DFT results

α-gallium mononitride, tungsten interstitial, charge +2, spin 1, about Cs symmetry, nucleus: Ga with 4 N at 1.89 to 2.05 Å and 1 Ga at 2.62 Å, 3.25 Å from the atom with the most spin, mean of 2 alike by HSE06 hybrid DFT (remark: the isotropic part lacks core polarization) → isotropic ⁶⁹Ga hyperfine coupling a 32.8 MHz, axial ⁶⁹Ga hyperfine coupling b (A∥ = a + 2b) 1.56 MHz